Computed values

MoRh<sub>2</sub>Cu (1 0 0) surface [I4/mmm], slab thickness = 3.8 Å; r²SCAN; DOS near E<sub>F</sub> (about ±0.2 eV) 1.366 states/eV per atom
Sr2CuO2ClBr [I4mm], (100) surface, 7.9 Å film; GGA-PBEsol; DOS near E<sub>F</sub> (about ±0.2 eV) 0.430 states/eV per atom
YRh4Ge2 [P42/mnm], (001) surface, 5.8 Å film; HISS; DOS near E<sub>F</sub> (about ±0.2 eV) 0.547 states/eV per atom
Sc<sub>2</sub>Ru<sub>3</sub>Al (0 1 0) surface [Cmmm], slab thickness = 13.1 Å; GGA-PBEsol; DOS near E<sub>F</sub> (about ±0.2 eV) 0.933 states/eV per atom
Hf<sub>3</sub>Si<sub>2</sub>, slab cut parallel to the (101) plane, about 8 Å thick, with tantalum in place of the outermost hafnium; vdW-DF3-opt2; DOS near E<sub>F</sub> (about ±0.2 eV) 0.729 states/eV per atom
Ba3Ga2, (110) film, about 12 Å thick, with Sr for the outermost Ba; GGA-PBEsol; DOS near E<sub>F</sub> (about ±0.2 eV) 0.850 states/eV per atom
Sc<sub>5</sub>Co<sub>4</sub>Pd (1 1 0) surface [P4/mmm], slab thickness = 8.7 Å; HSE06; DOS near E<sub>F</sub> (about ±0.2 eV) 0.587 states/eV per atom
LaAu<sub>2</sub>In<sub>2</sub> (1 0 0) surface [I4/mmm], slab thickness = 6.5 Å; SOGGA; DOS near E<sub>F</sub> (about ±0.2 eV) 0.673 states/eV per atom
Mn<sub>3</sub>Fe<sub>4</sub> [C2/m]; r²SCAN; DOS near E<sub>F</sub> (about ±0.2 eV) 0.950 states/eV per atom; spin polarization near E<sub>F</sub> 58.26 %; largest on-site spin moment 2.332 μ_B
SrPd<sub>2</sub>In (10-10) surface [P6<sub>3</sub>/mmc], slab thickness = 11.9 Å; GGA-PBEsol; DOS near E<sub>F</sub> (about ±0.2 eV) 0.463 states/eV per atom
In<sub>2</sub>Ge [Fm-3m]; WC (remark: doubtful); DOS near E<sub>F</sub> (about ±0.2 eV) 0.231 states/eV per atom
CaNi4Sn6 [I-42m], (100) surface, 10.1 Å film; LDA; DOS near E<sub>F</sub> (about ±0.2 eV) 0.590 states/eV per atom
ZrPt<sub>7</sub>Si<sub>2</sub> (1 0 0) surface [I4/mmm], slab thickness = 6.0 Å; r2SCAN+rVV10; DOS near E<sub>F</sub> (about ±0.2 eV) 0.551 states/eV per atom
RuNi<sub>2</sub>Al<sub>3</sub> (1 0 1) surface [P4/mmm], slab thickness = 8.4 Å; BLYP; DOS near E<sub>F</sub> (about ±0.2 eV) 0.554 states/eV per atom
Ti<sub>2</sub>Rh<sub>3</sub> (0 0 1) surface [I4/mmm], slab thickness = 7.5 Å; HSE12; DOS near E<sub>F</sub> (about ±0.2 eV) 0.632 states/eV per atom
MgSc<sub>6</sub>Cu<sub>5</sub> (0 1 0) surface [Cmmm], slab thickness = 20.8 Å; HSE06; DOS near E<sub>F</sub> (about ±0.2 eV) 0.554 states/eV per atom